- DyPaS4 (No. 10): r2SCAN+rVV10 shifted to the HSE06 gap (remark: 4f levels left out) computed E_onset − Eg 0.33 eV, E_onset (direct absorption, α = 10/μm) 3.00 eV, direct absorption coefficient at 589 nm 0.00 per μm, theoretical maximum power conversion efficiency of a 0.5 μm thick solar cell from direct absorption 7.9 %
- CaIn2Te4 (No. 66): r2SCAN+rVV10 shifted to the HSE06 gap computed E_onset − Eg 0.67 eV, E_onset (direct absorption, α = 10/μm) 2.42 eV, direct absorption coefficient at 589 nm 0.71 per μm, theoretical maximum power conversion efficiency of a 0.5 μm thick solar cell from direct absorption 12.8 %
- Li2AgRhF8 (No. 65): r2SCAN shifted to the HSE06 gap computed E_onset − Eg 0.01 eV, E_onset (direct absorption, α = 10/μm) 2.89 eV, direct absorption coefficient at 589 nm 2.1 per μm, theoretical maximum power conversion efficiency of a 0.5 μm thick solar cell from direct absorption 15.8 %
- K2TlAsBr6 (R3): r2SCAN shifted to the HSE06 gap + spin-orbit coupling computed E_onset − Eg 0.09 eV, E_onset (direct absorption, α = 10/μm) 2.70 eV, direct absorption coefficient at 589 nm 1.5 per μm, theoretical maximum power conversion efficiency of a 0.5 μm thick solar cell from direct absorption 21.9 %
- LaAsP (P21/c): r2SCAN shifted to the HSE06 gap computed E_onset − Eg 0.94 eV, E_onset (direct absorption, α = 10/μm) 1.49 eV, direct absorption coefficient at 589 nm 24 per μm, theoretical maximum power conversion efficiency of a 0.5 μm thick solar cell from direct absorption 3.0 %
- TlInF2 (P4mm): r2SCAN shifted to the HSE06 gap + spin-orbit coupling computed E_onset − Eg 0.82 eV, E_onset (direct absorption, α = 10/μm) 2.34 eV, direct absorption coefficient at 589 nm 7.8 per μm, theoretical maximum power conversion efficiency of a 0.5 μm thick solar cell from direct absorption 6.3 %
- Cs2Sc2TiSe6 (No. 12): r2SCAN+rVV10 shifted to the HSE06 gap computed E_onset − Eg 0.35 eV, E_onset (direct absorption, α = 10/μm) 1.86 eV, direct absorption coefficient at 589 nm 12 per μm, theoretical maximum power conversion efficiency of a 0.5 μm thick solar cell from direct absorption 21.4 %
- GdZn3As3 (No. 194): r2SCAN shifted to the HSE06 gap computed E_onset − Eg 0.76 eV, E_onset (direct absorption, α = 10/μm) 1.96 eV, direct absorption coefficient at 589 nm 18 per μm, theoretical maximum power conversion efficiency of a 0.5 μm thick solar cell from direct absorption 11.5 %
- Na2CmF6 (P-3): r2SCAN shifted to the HSE06 gap computed E_onset − Eg 0.22 eV, E_onset (direct absorption, α = 10/μm) 2.39 eV, direct absorption coefficient at 589 nm 0.00 per μm, theoretical maximum power conversion efficiency of a 0.5 μm thick solar cell from direct absorption 16.1 %
- SnAs2Te4 (No. 166): r2SCAN+rVV10 shifted to the HSE06 gap computed E_onset − Eg 0.08 eV, E_onset (direct absorption, α = 10/μm) 0.71 eV, direct absorption coefficient at 589 nm 120 per μm, theoretical maximum power conversion efficiency of a 0.5 μm thick solar cell from direct absorption 10.8 %
- LiAuCl4 (C2/c): r2SCAN+rVV10 shifted to the HSE06 gap computed E_onset − Eg 0.21 eV, E_onset (direct absorption, α = 10/μm) 3.10 eV, direct absorption coefficient at 589 nm 0.00 per μm, theoretical maximum power conversion efficiency of a 0.5 μm thick solar cell from direct absorption 6.6 %
- LaCuZnAs2 (No. 156): r2SCAN shifted to the HSE06 gap computed E_onset − Eg 0.76 eV, E_onset (direct absorption, α = 10/μm) 1.57 eV, direct absorption coefficient at 589 nm 46 per μm, theoretical maximum power conversion efficiency of a 0.5 μm thick solar cell from direct absorption 7.2 %
- Li3CuF7 (Cm): r2SCAN shifted to the HSE06 gap computed E_onset − Eg 0.08 eV, E_onset (direct absorption, α = 10/μm) 1.03 eV, direct absorption coefficient at 589 nm 8.8 per μm, theoretical maximum power conversion efficiency of a 0.5 μm thick solar cell from direct absorption 27.9 %
- Dy5Tc2O12 (C2/m): r2SCAN shifted to the HSE06 gap (remark: 4f levels left out) computed E_onset − Eg 0.11 eV, E_onset (direct absorption, α = 10/μm) 1.31 eV, direct absorption coefficient at 589 nm 0.00 per μm, theoretical maximum power conversion efficiency of a 0.5 μm thick solar cell from direct absorption 16.4 %
- C10H6O4 (No. 14): r2SCAN+rVV10 shifted to the HSE06 gap computed E_onset − Eg 0.03 eV, E_onset (direct absorption, α = 10/μm) 2.54 eV, direct absorption coefficient at 589 nm 0.00 per μm, theoretical maximum power conversion efficiency of a 0.5 μm thick solar cell from direct absorption 11.6 %
- VW2Se2S4 (No. 156): r2SCAN+rVV10 shifted to the HSE06 gap computed E_onset − Eg 0.69 eV, E_onset (direct absorption, α = 10/μm) 1.39 eV, direct absorption coefficient at 589 nm 9.8 per μm, theoretical maximum power conversion efficiency of a 0.5 μm thick solar cell from direct absorption 12.5 %
- AgAu2PS4 (No. 23): r2SCAN+rVV10 shifted to the HSE06 gap computed E_onset − Eg 0.65 eV, E_onset (direct absorption, α = 10/μm) 3.12 eV, direct absorption coefficient at 589 nm 0.00 per μm, theoretical maximum power conversion efficiency of a 0.5 μm thick solar cell from direct absorption 10.3 %
- LiBiS2 (No. 166): r2SCAN shifted to the HSE06 gap + spin-orbit coupling computed E_onset − Eg 0.10 eV, E_onset (direct absorption, α = 10/μm) 2.15 eV, direct absorption coefficient at 589 nm 8.1 per μm, theoretical maximum power conversion efficiency of a 0.5 μm thick solar cell from direct absorption 29.7 %
- K2AcNpTe4 (No. 10): r2SCAN+rVV10 shifted to the HSE06 gap computed E_onset − Eg 0.34 eV, E_onset (direct absorption, α = 10/μm) 2.63 eV, direct absorption coefficient at 589 nm 0.55 per μm, theoretical maximum power conversion efficiency of a 0.5 μm thick solar cell from direct absorption 17.0 %
- Co3OF5 (No. 2): r2SCAN+U shifted to the HSE06 gap computed E_onset − Eg 0.26 eV, E_onset (direct absorption, α = 10/μm) 2.73 eV, direct absorption coefficient at 589 nm 0.00 per μm, theoretical maximum power conversion efficiency of a 0.5 μm thick solar cell from direct absorption 7.7 %
- tungsten(IV) selenide (No. 187): r2SCAN+rVV10 shifted to the HSE06 gap computed E_onset − Eg 0.36 eV, E_onset (direct absorption, α = 10/μm) 2.12 eV, direct absorption coefficient at 589 nm 9.3 per μm, theoretical maximum power conversion efficiency of a 0.5 μm thick solar cell from direct absorption 18.2 %
- PtSe2Cl2 (No. 12): r2SCAN+rVV10 shifted to the HSE06 gap computed E_onset − Eg 0.21 eV, E_onset (direct absorption, α = 10/μm) 1.86 eV, theoretical maximum power conversion efficiency of a 0.5 μm thick solar cell from direct absorption 24.1 %
- Rb3K2NpS6 (No. 12): r2SCAN shifted to the HSE06 gap + spin-orbit coupling computed E_onset − Eg 0.01 eV, E_onset (direct absorption, α = 10/μm) 2.41 eV, direct absorption coefficient at 589 nm 0.32 per μm, theoretical maximum power conversion efficiency of a 0.5 μm thick solar cell from direct absorption 23.9 %
- silver difluoride (No. 60): r2SCAN+rVV10 shifted to the HSE06 gap computed E_onset − Eg 0.01 eV, E_onset (direct absorption, α = 10/μm) 2.66 eV, direct absorption coefficient at 589 nm 0.00 per μm, theoretical maximum power conversion efficiency of a 0.5 μm thick solar cell from direct absorption 10.4 %